When the (0001) surface plane of trigonal BiAlTeO₆ in P312 is calculated with r2SCAN+rVV10 (remark: may be polar), the surface energy σ is 2.53 J m-2. We ran r2SCAN on the (100) surface plane of orthorhombic Sr₂CaP₂ in Pnma and found that its surface energy σ is 0.61 J m-2. We ran r2SCAN+rVV10 on the (141) surface plane of orthorhombic Rb₃GaSb₂ in Ibam (remark: perhaps lowered by a distortion) and found that its surface energy σ is 0.26 J m-2. When the (001) surface plane of orthorhombic TaMoTe₄ in Pmn2₁ is calculated with r2SCAN+D4, the surface energy σ is 0.19 J m-2. We ran r2SCAN+rVV10 on the (110) surface plane of tetragonal Ag₂BiCuSe₄ in I-42m and found that its surface energy σ is 0.39 J m-2. When the (0001) surface plane of 1T-SiTe₂ is calculated with r2SCAN+D4, the surface energy σ is 0.13 J m-2. When the (110) surface plane of tetragonal BaCuTe₂ in P4/nmm is calculated with r2SCAN+rVV10, the surface energy σ is 0.45 J m-2. We ran r2SCAN on the (0001) surface of AlB2-type HfB2 in P6/mmm and found that its surface energy σ is 4.13 J m-2. We ran r2SCAN on the (001) surface plane of tetragonal NaBa₁₆Ag₇Sc₈O₃₂ in I4/mmm (remark: may be polar) and found that its surface energy σ is 1.00 J m-2. We ran r2SCAN on the (130) surface plane of orthorhombic ScTi₂PN in Cmcm and found that its surface energy σ is 1.54 J m-2. When the (1-11) surface of CsHg4Ga5Se12 in P1 is calculated with r2SCAN+rVV10, the surface energy σ is 0.43 J m-2. When the (301) surface plane of cubic Sr₃Ta₄O₁₂ in Im-3 is calculated with r2SCAN, the surface energy σ is 1.27 J m-2. We ran r2SCAN on the (0001) surface of Mn5Si3-type Zr5Si3 in P63/mcm and found that its surface energy σ is 1.88 J m-2. When the (001) surface of orthorhombic LaFeO3 in Pnma is calculated with r2SCAN, the surface energy σ is 1.20 J m-2. When the (0001) surface plane of hexagonal ErMn₆Sn₆ in P6/mmm is calculated with RPBE, the surface energy σ is 0.77 J m-2. We ran r2SCAN on the (011) surface of Mg4NiSn in Immm (no spin) and found that its surface energy σ is 0.58 J m-2.